First-principles data

crystal & symmetry & system & functional & result & measured \\
\hline
Ga$_{4}$Mn$_{3}$LaO$_{12}$ & Im-3, cubic & at 600 K & r²SCAN+U & phononic part of the thermal conductivity 5.3 W/(m·K) & - \\
beta-Cu2V2O7 & C2/c & at 300 K & r²SCAN & phononic part of the thermal conductivity 2.7 W/(m·K); isotopically pure lattice thermal conductivity 2.7 W/(m·K); κ$_{lat}$ (grain size 100 nm) 2.3 W/(m·K); phonon thermal diffusivity D$_{ph}$ 1.2 mm²/s; heat-capacity-weighted anharmonic linewidth (% of frequency) 3.0 & - \\
rodolicoite (FePO$_{4}$) & - & at 300 K & r²SCAN+U & phononic part of the thermal conductivity 2.7 W/(m·K); isotopically pure lattice thermal conductivity 2.7 W/(m·K); κ$_{lat}$ (grain size 100 nm) 2.1 W/(m·K); phonon thermal diffusivity D$_{ph}$ 1.4 mm²/s; heat-capacity-weighted anharmonic linewidth (% of frequency) 2.3 & - \\
Ca$_{4}$DyO$_{10}$B$_{3}$ & Cm, monoclinic & at 300 K & r²SCAN & phononic part of the thermal conductivity 1.7 W/(m·K); isotopically pure lattice thermal conductivity 1.8 W/(m·K); κ$_{lat}$ (grain size 100 nm) 1.6 W/(m·K); phonon thermal diffusivity D$_{ph}$ 0.75 mm²/s; heat-capacity-weighted anharmonic linewidth (% of frequency) 4.5 & - \\
Cs3B6H12Se4Br & P63mc & at 300 K & r²SCAN & lattice contribution to the thermal conductivity parallel to a 0.35 W/(m·K); lattice thermal conductivity κ$_{l}$ in the b direction 0.35 W/(m·K); κ$_{lat}$ (c axis) 0.51 W/(m·K) & - \\
TeS & P1, triclinic & at 300 K & r²SCAN+rVV10 & phononic part of the thermal conductivity 1.5 W/(m·K); isotopically pure lattice thermal conductivity 1.5 W/(m·K); κ$_{lat}$ (grain size 100 nm) 1.1 W/(m·K); phonon thermal diffusivity D$_{ph}$ 1.1 mm²/s; constant-volume heat capacity 1.36 MJ/(m³ K); heat-capacity-weighted anharmonic linewidth (% of frequency) 2.9 & - \\
SiO$_{2}$ & I-42d, tetragonal & at 300 K & r²SCAN & phononic part of the thermal conductivity 16 W/(m·K); isotopically pure lattice thermal conductivity 16 W/(m·K); κ$_{lat}$ (grain size 100 nm) 13 W/(m·K); phonon thermal diffusivity D$_{ph}$ 9.9 mm²/s; heat-capacity-weighted anharmonic linewidth (% of frequency) 1.9 & SiO2 (amorphous, fused quartz): thermal conductivity 1.38 W/(m K) (300 K) \\
KInC$_{2}$O$_{6}$ & R-3, rhombohedral & at 300 K & r²SCAN & phononic part of the thermal conductivity 3.0 W/(m·K); isotopically pure lattice thermal conductivity 3.0 W/(m·K); κ$_{lat}$ (grain size 100 nm) 2.4 W/(m·K); phonon thermal diffusivity D$_{ph}$ 1.5 mm²/s; heat-capacity-weighted anharmonic linewidth (% of frequency) 2.6 & - \\
AgH$_{3}$C$_{5}$O$_{3}$S & P-1, triclinic & at 300 K & r²SCAN & phononic part of the thermal conductivity 0.91 W/(m·K); isotopically pure lattice thermal conductivity 0.92 W/(m·K); κ$_{lat}$ (grain size 100 nm) 0.77 W/(m·K); phonon thermal diffusivity D$_{ph}$ 0.52 mm²/s; heat-capacity-weighted anharmonic linewidth (% of frequency) 4.1 & - \\
BeKPO$_{4}$ & Pna2$_{1}$, orthorhombic & at 300 K & r²SCAN & phononic part of the thermal conductivity 1.8 W/(m·K); isotopically pure lattice thermal conductivity 1.8 W/(m·K); κ$_{lat}$ (grain size 100 nm) 1.6 W/(m·K); phonon thermal diffusivity D$_{ph}$ 0.84 mm²/s; heat-capacity-weighted anharmonic linewidth (% of frequency) 3.4 & - \\
K$_{2}$Ni(CO$_{3}$)$_{2}$·4H$_{2}$O & P2$_{1}$/c, monoclinic & at 300 K & r²SCAN+U+rVV10 & lattice contribution to the thermal conductivity parallel to a 1.3 W/(m·K); lattice thermal conductivity κ$_{l}$ in the b direction 1.6 W/(m·K); κ$_{lat}$ (c axis) 1.5 W/(m·K) & - \\
ScP$_{3}$O$_{9}$ & Cc, monoclinic & at 300 K & r²SCAN & lattice contribution to the thermal conductivity parallel to a 2.4 W/(m·K); lattice thermal conductivity κ$_{l}$ in the b direction 2.1 W/(m·K); κ$_{lat}$ (c axis) 2.3 W/(m·K) & - \\
CaGeS$_{3}$O$_{12}$ & R3c, rhombohedral & at 300 K & r²SCAN & lattice contribution to the thermal conductivity parallel to a 1.8 W/(m·K); lattice thermal conductivity κ$_{l}$ in the b direction 1.8 W/(m·K); κ$_{lat}$ (c axis) 2.2 W/(m·K) & - \\
FeGa2(PO4)3 & C2 & at 300 K & r²SCAN+U & phononic part of the thermal conductivity 3.5 W/(m·K); isotopically pure lattice thermal conductivity 3.5 W/(m·K); κ$_{lat}$ (grain size 100 nm) 2.5 W/(m·K); phonon thermal diffusivity D$_{ph}$ 1.7 mm²/s; heat-capacity-weighted anharmonic linewidth (% of frequency) 2.0 & - \\
Na2SO3 & P-3 & at 300 K & r²SCAN & phononic part of the thermal conductivity 1.4 W/(m·K); isotopically pure lattice thermal conductivity 1.4 W/(m·K); κ$_{lat}$ (grain size 100 nm) 1.3 W/(m·K); phonon thermal diffusivity D$_{ph}$ 0.56 mm²/s; heat-capacity-weighted anharmonic linewidth (% of frequency) 5.8 & - \\
BaHfP$_{2}$O$_{8}$ & P-3, trigonal & at 300 K & r²SCAN & phononic part of the thermal conductivity 1.5 W/(m·K); isotopically pure lattice thermal conductivity 1.5 W/(m·K); κ$_{lat}$ (grain size 100 nm) 1.4 W/(m·K); heat-capacity-weighted anharmonic linewidth (% of frequency) 3.9 & - \\